Calculated properties

DFT (PBE) predicts that ScGaSi₂O₇ [C2] has a calculated smallest direct gap of 3.938 eV. DFT (PBEsol) gives ordered AlP₀.₅As₀.₅ [P-4m2] (+2% strain applied along the [110] axis) (remark: doubtful) a mean electronic relative permittivity of 8.954. DFT (PBEsol) gives CSi3O8 [Cmmm] a lowest optical phonon at the zone centre (negative if imaginary) of -642.5 cm⁻¹. r2SCAN meta-GGA gives Ti8CN7 [Cmmm] (+1% biaxial strain in the (001) plane) a longest distance from C to its first shell of neighbours of 2.124 Å and a strain normal to the (001) plane of -0.417 %.